Calculated properties

With r2SCAN+rVV10, we obtain for Sr₄CrSe₅ [No. 11] a net magnetization of 0.0 μB/atom.
Calculations on sinoite (Si₂ON₂) with PBEsol yield a net magnetization of 0.0 μB/atom.
With r2SCAN, we obtain for KMn₃CuP₃ [No. 129] a net magnetization of 0.0 μB/atom.
With PBE, we obtain for Pr₂Co₁₃B₄ [No. 187] (remark: 4f moments left out) a net magnetization of 0.6 μB/atom.
With r2SCAN, we obtain for NaIr₂B₂ [No. 70] a net magnetization of 0.0 μB/atom.
With HSEsol, we obtain for ICl [No. 14] a net magnetization of 0.0 μB/atom.
Calculations on Rb₂Co₃Se₄ [No. 72] with r2SCAN+rVV10 yield a net magnetization of 0.0 μB/atom.
With PBE, we obtain for Tm2AlSi2 [Immm] (remark: 4f moments left out) a net magnetization of 0.0 μB/atom.
With r2SCAN+U, we obtain for MnPd₂O₆ [No. 6] (remark: the magnetic order is undecided) a net magnetization of 0.3 μB/atom.
Calculations on Ti₆BiSb [No. 210] with PBE yield a net magnetization of 0.0 μB/atom.
Calculations on CrPO₄ [No. 109] with r2SCAN+U yield a net magnetization of 0.0 μB/atom.
Calculations on KAlMo₂O₈ [No. 164] with r2SCAN yield a net magnetization of 0.0 μB/atom.
With HSEsol, we obtain for CsLu₃O₄F₂ [No. 164] a net magnetization of 0.0 μB/atom.
With r2SCAN, we obtain for AgFe₂O₄ [No. 10] a net magnetization of 1.0 μB/atom.
With r2SCAN, we obtain for UCo₂P₂ [No. 129] (remark: the magnetic order is undecided) a net magnetization of 0.0 μB/atom.
With r2SCAN+rVV10, we obtain for KNi₂BeAs [No. 139] a net magnetization of 0.1 μB/atom.
Calculations on Ca2BN2(N3) [R-3m] with r2SCAN yield a net magnetization of 0.0 μB/atom.
With r2SCAN, we obtain for CuFeS₂ [No. 8] a net magnetization of 0.0 μB/atom.
With r2SCAN, we obtain for KUVO6 [P21/c] a net magnetization of 0.0 μB/atom.
With r2SCAN, we obtain for CsNaCr₂As₂ [No. 129] (remark: the magnetic order is undecided) a net magnetization of 1.3 μB/atom.
Calculations on LuZnPS [P63mc] with r2SCAN+rVV10 yield a net magnetization of 0.0 μB/atom.
Calculations on YBeB₃ [No. 127] with r2SCAN yield a net magnetization of 0.0 μB/atom.
Calculations on Ca₄FeO₅ [No. 166] with r2SCAN (remark: the magnetic order is undecided) yield a net magnetization of 0.4 μB/atom.
Calculations on PdBi [C2/m] with r2SCAN yield a net magnetization of 0.0 μB/atom.